Calculated properties

optB88-vdW//rev-vdW-DF2 gives the reaction Ir(cyclo[CH2CHCHCHCHCH])* → Ir* + cyclo[CH2CHCHCHCHCH]* on Ir(211) (remark: the same calculation in rev-vdW-DF2 missed its lab check; a lower path, on which other bonds change too, may exist) an E_a from the adsorbed reactant of 0.94 eV.
rev-vdW-DF2 predicts that CCHCHCHC(ads) → CCHCHCC(ads) + H(ads) on NiAl(110) with mixed Al/Ni termination (remark: this method missed its lab check; a much lower path may exist) has an E_a from the adsorbed reactant of 2.03 eV.